Simulation summary

Within PBEsol on HSE06 geometries, N on C's site next to Ti on Si's site in 4H-SiC [P63mc] (4H polytype, charge 0, spin 1/2, on the hexagonal site of C and the quasi-cubic site of Si, about Cs symmetry, nucleus: Si with 4 C at 1.85 to 1.91 Å, 3.22 Å from the atom with the most spin, mean of 2 alike) is found to have an atomic spin population (Voronoi partitioning) of 0.007 electrons.

Within PBEsol on HSE06 geometries, the point defect Be_Hf in monoclinic HfO2 [P2_1/c, #14] (charge -1, spin 1/2, about C1 symmetry, nucleus: Hf with 7 O at 2.02 to 2.34 Å, 2.11 Å from the atom with the most spin) (remark: this charge is never the stable one) is found to have an atomic spin population (Voronoi partitioning) of -0.010 electrons.